Calculated properties

formula	space group	functional	result
CuMgCa4	F-43m, cubic	r²SCAN	mean atoms-in-molecules (AIM) basin volume for Ca 21.0 Å³; mean atoms-in-molecules (AIM) basin volume for Mg 55.0 Å³; mean atoms-in-molecules (AIM) basin volume for Cu 54.2 Å³
C5H12ClNO	P21/c, monoclinic	r2SCAN+rVV10	mean atoms-in-molecules (AIM) basin volume for C 7.7 Å³; mean atoms-in-molecules (AIM) basin volume for H 5.2 Å³; mean atoms-in-molecules (AIM) basin volume for O 18.8 Å³; mean atoms-in-molecules (AIM) basin volume for N 12.2 Å³; mean atoms-in-molecules (AIM) basin volume for Cl 29.1 Å³
InAu6Li	P-6m2, hexagonal	r²SCAN	mean atoms-in-molecules (AIM) basin volume for Li 3.5 Å³; mean atoms-in-molecules (AIM) basin volume for Au 20.3 Å³; mean atoms-in-molecules (AIM) basin volume for In 14.5 Å³
Ta10SeS3	P4mm, tetragonal	r2SCAN+rVV10	mean atoms-in-molecules (AIM) basin volume for Ta 16.4 Å³; mean atoms-in-molecules (AIM) basin volume for Se 22.1 Å³; mean atoms-in-molecules (AIM) basin volume for S 18.9 Å³
LiPaGeS4	Imma	r²SCAN	mean atoms-in-molecules (AIM) basin volume for Li 4.3 Å³; mean atoms-in-molecules (AIM) basin volume for Pa 18.9 Å³; mean atoms-in-molecules (AIM) basin volume for Ge 16.5 Å³; mean atoms-in-molecules (AIM) basin volume for S 32.3 Å³
La2SbTe	R-3m	r2SCAN+rVV10	mean atoms-in-molecules (AIM) basin volume for La 24.6 Å³; mean atoms-in-molecules (AIM) basin volume for Sb 44.1 Å³; mean atoms-in-molecules (AIM) basin volume for Te 43.8 Å³
Sc3YC2Te2	P3m1, trigonal	r²SCAN	mean atoms-in-molecules (AIM) basin volume for Y 14.7 Å³; mean atoms-in-molecules (AIM) basin volume for Sc 10.7 Å³; mean atoms-in-molecules (AIM) basin volume for C 20.6 Å³; mean atoms-in-molecules (AIM) basin volume for Te 33.2 Å³
LiBa5GaN3F5	Pnma	r²SCAN	mean atoms-in-molecules (AIM) basin volume for Li 3.0 Å³; mean atoms-in-molecules (AIM) basin volume for Ba 24.4 Å³; mean atoms-in-molecules (AIM) basin volume for Ga 15.7 Å³; mean atoms-in-molecules (AIM) basin volume for N 18.6 Å³; mean atoms-in-molecules (AIM) basin volume for F 14.2 Å³
Sr2LaTaO6	P21/c	r²SCAN	mean atoms-in-molecules (AIM) basin volume for Sr 16.9 Å³; mean atoms-in-molecules (AIM) basin volume for La 18.2 Å³; mean atoms-in-molecules (AIM) basin volume for Ta 9.0 Å³; mean atoms-in-molecules (AIM) basin volume for O 14.9 Å³
Zn5Cu2Pd	I4/mmm, tetragonal	r²SCAN	mean atoms-in-molecules (AIM) basin volume for Pd 17.6 Å³; mean atoms-in-molecules (AIM) basin volume for Cu 12.7 Å³; mean atoms-in-molecules (AIM) basin volume for Zn 12.5 Å³
Ir3SrP2	C2/m, monoclinic	r²SCAN	mean atoms-in-molecules (AIM) basin volume for Sr 15.3 Å³; mean atoms-in-molecules (AIM) basin volume for Ir 18.1 Å³; mean atoms-in-molecules (AIM) basin volume for P 14.1 Å³
Ti3HfC4	Pm-3m, cubic	r²SCAN	mean atoms-in-molecules (AIM) basin volume for Hf 10.3 Å³; mean atoms-in-molecules (AIM) basin volume for Ti 8.1 Å³; mean atoms-in-molecules (AIM) basin volume for C 12.9 Å³
TlCeP2Se6	P21/c	r2SCAN+rVV10	mean atoms-in-molecules (AIM) basin volume for Tl 30.3 Å³; mean atoms-in-molecules (AIM) basin volume for Ce 21.3 Å³; mean atoms-in-molecules (AIM) basin volume for P 14.6 Å³; mean atoms-in-molecules (AIM) basin volume for Se 30.9 Å³
Bi2CoO6	P42/mnm	r2SCAN+U	mean atoms-in-molecules (AIM) basin volume for Bi 13.0 Å³; mean atoms-in-molecules (AIM) basin volume for Co 8.9 Å³; mean atoms-in-molecules (AIM) basin volume for O 13.3 Å³
MgNiAl4O8	R3m	r2SCAN+U	mean atoms-in-molecules (AIM) basin volume for Mg 4.8 Å³; mean atoms-in-molecules (AIM) basin volume for Ni 8.2 Å³; mean atoms-in-molecules (AIM) basin volume for Al 3.4 Å³; mean atoms-in-molecules (AIM) basin volume for O 13.1 Å³
VNp2Tl3Se6	C2/m, monoclinic	r2SCAN+rVV10	mean atoms-in-molecules (AIM) basin volume for Tl 30.2 Å³; mean atoms-in-molecules (AIM) basin volume for Np 21.2 Å³; mean atoms-in-molecules (AIM) basin volume for V 12.7 Å³; mean atoms-in-molecules (AIM) basin volume for Se 31.1 Å³